SrIrCo (Imma) by PBEsol+SOC → net magnetic moment μ 0.5 μB per atom